According to hybrid DFT (HSE06), a Ge dopant on a Cd site (GeCd) in zincblende cadmium(II) telluride (charge-state-specific ground-state geometry) (remark: not checked against measurements) has a defect relaxation volume in charge state +2 at EF = E_VBM of 5.5 Å^3, a relaxation volume (charge state +2, electron reservoir at the CBM) of 33.0 Å^3, a slope of defect formation energy vs. (001) biaxial tensile strain, charge state +2, Fermi level at VBM of -9 meV/% and a linear coefficient of E_f(ε) for uniaxial stress in the [110] direction, ε > 0 in tension, charge state +2, εF at the VBM of -5 meV/%. At the r2SCAN on HSE06 geometries level, an Ir dopant on a Zr site (IrZr) in monoclinic zirconium oxide (spin-2 center in the +3 charge state, symmetry close to C1) shows a summed spin population Σρ(Ir) of 1.52 electrons, a summed spin population Σρ(O) of 2.48 electrons and a summed spin population Σρ(Zr) of -0.01 electrons. At the hybrid DFT (HSE06) level, Hf on In's site next to interstitial F in bixbyite In2O3 [Ia-3] (charge +1, spin 1/2, on the In site with 6 O at a mean 2.19 Å, about C1 symmetry, nucleus: Hf with 1 F at 2.07 Å and 6 O at 2.07 to 2.17 Å, part of the defect, 2.12 Å from the atom with the most spin) (remark: a lower, rearranged state exists) shows a ∫(ρ↑ − ρ↓) dV over the atom's Voronoi cell of -0.011 electrons, a Np↑ − Np↓ in the atom's PAW sphere of -0.001 electrons and a d-orbital spin population in the atom's PAW sphere of -0.012 electrons. According to ωB97M-V//r2SCAN+rVV10, the etch reaction LaCl3(s) + Hacnac(g) → LaCl2(acnac)(g) + HCl(g) (acnac = 4-iminopent-2-en-2-olate) of periodic bulk crystal of LaCl3 [P63/m] (remark: only r2SCAN+rVV10 has a lab check's verdict) has a net reaction energy per atom removed of 3.45 eV. According to DFT (r2SCAN), a free-standing (010) slab, 4.96 nm thick, of orthorhombic TiSi2 (titanium disilicide) [Cmcm] (36-atomic-layer slab, both surfaces Si-terminated, unrelaxed spacing of 1.99 Å to the subsurface Ti layer, T = 300 K, transport along [001]) (remark: not checked against measurements) has a ballistic conductance per unit width of 25.9 G₀/nm, a ballistic conductance normalised to cross-sectional area of 0.405 ×10¹⁵ S/m², a specific ballistic conductance (G/A) divided by its bulk value of 1.08 and a bulk-normalized conductivity (CRTA, same τ as bulk) of 0.994. According to rev-vdW-DF2, Al/Co-terminated CoAl(110) with one Co atom 4.1 Å below the surface replaced by Zr (remark: this method missed its lab check on pure metals) has a substitution energy ΔE_sub (Zr source: solid Zr, Co sink: bulk ferromagnetic Co) of 2.77 eV. At the r2SCAN+rVV10//rev-vdW-DF2 level, the ZrF2* → ZrF* + F* elementary reaction on Si-terminated ZrSi2 ((021) facet, axes c < a < b) (remark: the same calculation in rev-vdW-DF2 missed its lab check) shows a forward activation barrier from the adsorbed reactant of 0.89 eV. According to r2SCAN+rVV10, a Cl atom (in Cl3Ti; bonded to Ti; accepting an H bond from S; one of 3 alike) of the adsorbed product of the step S-H* + TiCl4 → S-TiCl3* + HCl on SH- and H-passivated Ge(100)-2×1 (one of each per dimer, SH lining one side of the row and H the other) (θ = 0.78 nm⁻²) (remark: the product may have lower forms) has a d_Cl-Ti of 2.21 Å, a H···A hydrogen-bond length (accepted from S) of 2.59 Å and a z − z(top heavy atom of the adsorbate-free surface) of 1.2 Å. According to DFT (r2SCAN), an O atom (neighbours Ga at 1.92 Å (which has 4 O), Zn at 1.96 Å (4 O), Zn at 2.03 Å (3 O), Zn at 2.15 Å (5 O); 2.89 Å from the defect) at an O vacancy (charge 0; the missing O was bonded to 1 Ga and 2 Zn; nearest metals Ga at 1.5 Å, Zn at 1.7 Å, Zn at 2.2 Å, Zn at 3.1 Å and Zn at 3.2 Å) in amorphous oxide with a metal composition of In:Ga:Zn = 1:1:4 (remark: such values missed their lab check; a learned potential made the glass) has a ¹⁷O quadrupolar coupling constant C_Q of 2.72 MHz and a quadrupolar asymmetry parameter ηQ of 0.48. At the r2SCAN molecular dynamics level, the carbon recoil atom in cubic SiC (carborundum) [F-43m] (with 4 Si neighbours, 184 atoms per supercell, T = 0 K) (remark: not checked against measurements) shows a mean TDE (threshold displacement energy) for any persistent damage, from 6 random directions of 27.9 eV, a lowest threshold displacement energy for any lasting damage, of 10 directions tried of 18.0 eV, a ⟨Ed⟩ (Frenkel pair, not necessarily of the recoiling atom), 6 random directions of 36.1 eV and a lowest threshold displacement energy for a Frenkel pair, not necessarily of the struck atom, of 10 directions tried of 18.0 eV. At the optB88-vdW//rev-vdW-DF2 level, the reaction Co(CH2CHCH2)(CO)3* + H* → Co(CO)3* + CH3CHCH2* on Co/Si-terminated CoSi(100) precovered with 15.4 H per nm² (surface cell area 1.56 nm²) (remark: the same calculation in rev-vdW-DF2 missed its lab check on clean surfaces' barriers; an adsorbed state may be short-lived; the barrier may be too low, as DFT didn't follow the whole path; only an estimate, as no saddle converged; further bonds break past the saddle) shows an activation energy Ea (reference: reactants adsorbed separately) of 0.82 eV. At the PBEsol on r2SCAN geometries level, interstitial Ag (Ag_{i}) diffusion in hexagonal ZrB2 (zirconium boride) [P6/mmm] (remark: not checked against measurements) shows an energy cost of the true interstitial over the most stable form, where it replaces a host atom on its site of 3.62 eV. At the DFT (PBEsol) level, 3-atom Sb cluster on the Rh(111) surface (minimum-energy piled-up or vertical arrangement) shows a shortest Sb-Sb internuclear distance in the cluster of 2.76 Å, a shortest bond length to surface Rh of 2.56 Å, a Σq_Bader over the cluster atoms of 0.74 e, a net spin magnetization of the cluster by Hirshfeld partitioning of 0.0 Bohr magnetons and an adhesion energy from a single-point free-cluster reference at the supported geometry (positive if bound) of 6.34 eV. At the hybrid DFT (HSE06) level, the Mg-H pair (Mg_{B}–H_{i}) in cubic BN (boron nitride) [F-43m] (charge +1, spin 1/2, about Cs symmetry, nucleus: H with 1 N at 1.00 Å, part of the defect, 3.92 Å from the atom with the most spin) (remark: probably depends on the cell's size) shows a ¹H A-tensor principal component of least magnitude of 0.46 MHz, a ¹H principal hyperfine coupling constant (intermediate in magnitude) of -1.52 MHz and a largest-magnitude principal value of the ¹H hyperfine tensor of -1.87 MHz. At the PBEsol ΔSCF on r2SCAN+rVV10 geometries level, a Ti atom (in Cl3Ti; bonded to 3 Cl, and to 2 O of the surface) of the adsorbed product of the step TiCl4 → TiCl3* + Cl* on W(110) with half a monolayer of O adsorbed at three-fold hollows in a (2×1) pattern (θ = 0.88 nm⁻²) (remark: its lab check passed, but had no case like this; its calibration, in a metal, may not carry over; the product may have lower forms; less sure for a transition metal in a compound) shows an EB(Ti 2p3/2) (EF = 0, calibrated to one experimental line) of 455.43 eV. According to harmonic transition-state theory on optB88-vdW//rev-vdW-DF2, the reaction Si2H6* → 2 SiH3* on Si-terminated MnP-type RhSi(011) (axes b < a < c) precovered with 12.6 Si per nm² (surface cell area 1.58 nm²) (remark: the same calculation in rev-vdW-DF2 missed its lab check on clean surfaces' barriers; the search may have missed a lower arrangement of the layer) has a log10 k_fwd (s⁻¹) at 200 °C of 2.7, a log10 k_fwd (s⁻¹) at 300 °C of 4.2, a log10 k_fwd (s⁻¹) at 400 °C of 5.4, a base-10 logarithm of the per-site reverse rate constant in s⁻¹ at 300 °C and unit coverages of -4.2 and a log10 of the reaction probability per gas-surface collision at 300 °C of -6.4.